DFT results

| formula | space group | system | theory | remark | result |
|---|---|---|---|---|---|
| clean C54-TiSi₂(001) | - | C atom (in C3H9Si; bonded to 3 H and Si, and to Ti of the surface) of reacted SiHMe3 (split into C3H9Si (on Si and Ti) and H (on Si and Ti)), adsorbed at an areal density of 0.64/nm² | RPBE ΔSCF on r2SCAN+rVV10 geometries | its lab check passed, but had no case like this; the thin slab distorts; the surface is metastable, as it has a lower form; other products may be lower | C 1s core-electron binding energy (CEBE) from E_F on a scale anchored to one measured line 284.59 eV |
| aqueous Ge(OH)3-F | - | before any attack on the bond shown by the dash | ωB97M-V/SMD//B3LYP-D4 | - | Wiberg bond index of the Ge–F bond to the leaving group 0.61; IAO-derived charge of the germanium center 1.87 e; leaving F atom charge (IAO) -0.58 e; ε_HOMO -11.936 eV; orbital energy of the possibly diffuse LUMO 0.411 eV |
| SiI3N(CH3)2 adsorbed on Si-terminated ZrSi2(021) (axes c < a < b) | - | - | optB88-vdW//rev-vdW-DF2 | the same calculation in rev-vdW-DF2 missed its lab check on binding energies; some starts fell apart, so it may be short-lived | harmonic-oscillator adsorption free energy at 10 Pa, 200 °C 0.30 eV; harmonic-oscillator adsorption free energy at 10 Pa, 300 °C 0.59 eV; harmonic-oscillator adsorption free energy at 10 Pa, 400 °C 0.87 eV |
| gas-phase reaction Si(OCH3)3(CH2CH2CH3) + Si(OH)(CH3)(OSiH3)2 → Si(CH3)(OSiH3)2(OSi(OCH3)2(CH2CH2CH3)) + CH3OH | - | second reactant: a molecular model of a silanol beside a methyl; surface modeled: a low-k organosilicate | transition-state theory with Eckart tunneling on ωB97M-V//ωB97X-D3(BJ) | not checked against measurements | log10(k_∞/k_coll) at 100 °C -16.6; log10(k_∞/k_coll) at 200 °C -15.1; log10(k_∞/k_coll) at 300 °C -14.0; log10(k_∞/k_coll) at 400 °C -13.2 |
| Ir on Ru's site in amorphous Ru70Ta30 | - | mean over sites | PBEsol on r2SCAN geometries | the same calculation in r2SCAN missed its lab check; a learned potential made the glass; sites were chosen for an easy hop of the host's atom | excess activation energy of vacancy-mediated hopping over Ru's own (hop barrier difference less vacancy binding) -0.01 eV |
| gaseous BHI2 | - | - | PBE0-D3(BJ) | - | r(B-H) between the central atom and the ligand 1.185 Å; r(B-I) between the central atom and the ligand 2.101 Å; q(B) of the central atom, IAO -0.28 e; atoms-in-molecules (AIM) charge of the central B atom 1.15 e |
| 4H-SiC | P63mc | interstitial Fe, 4H polytype, charge -2 | r2SCAN meta-GGA | - | smallest eigenvalue of the on-site force-constant matrix of Fe 22.6 eV/Å²; intermediate principal value of the onsite force-constant tensor Φ_ii of the iron atom 22.6 eV/Å²; on-site force constant of Fe along the stiffest direction 23.3 eV/Å² |
| indium gallium oxide (amorphous, 1 In per 5 Ga) | - | O atom (bonded to 1 In and 2 Ga; 2.61 Å from the defect) at an O vacancy (charge 0; the missing O was bonded to 3 Ga; nearest metals Ga at 1.5 Å, Ga at 1.8 Å, Ga at 2.1 Å, Ga at 3.2 Å and Ga at 3.5 Å) | LAK on r2SCAN geometries | such values missed their lab check; a learned potential made the glass | ¹⁷O QCC (C_Q) 4.66 MHz |